Simulation summary

Ir(111)-(2×2) with 0.25 ML of O in fcc sites, surface Ir atom (bonded to 9 Ir, and to C of the adsorbate; 1.1 Å below the adsorbate-free surface's top heavy atom; one of 2 alike) beside intact adsorbed MgCp2, areal coverage of 0.98 per square nanometer | RPBE ΔSCF on r²SCAN+rVV10 geometries (remark: its lab check passed, but had no case like this; partly dissociated, with a bond stretched by over 18%) | Ir 4f7/2 core-level binding energy (CLBE, Fermi-level reference, aligned to one measured peak) 60.38 eV | ΔBE(Ir 4f7/2) vs. the substrate peak -0.43 eV